According to PBEsol+DMFT, Pd substituting for Ge in wurtzite-derived MgGeN2 (on 1 of 8 sublattice sites) has a maximum PM-phase persistent d-shell moment of 0.664 μ_B and a max. d-shell μ_inst of 1.219 μ_B.

According to PBEsol+DMFT, the (100) surface of FePdNi (space group I4mm) (3.9 Å film) has a maximum PM-phase persistent d-shell moment of 2.832 μ_B and a max. d-shell μ_inst of 2.948 μ_B.

At the PBEsol+DMFT level, Mn2Au10AlIn (space group I4/mmm) shows a maximum PM-phase persistent d-shell moment of 3.856 μ_B and a max. d-shell μ_inst of 3.929 μ_B.

According to PBEsol+DMFT, Fe substituting for Ni in CoNi2Al4 (space group R-3m) (on 1 of 8 sublattice sites) has a maximum PM-phase persistent d-shell moment of 0.282 μ_B and a max. d-shell μ_inst of 1.653 μ_B.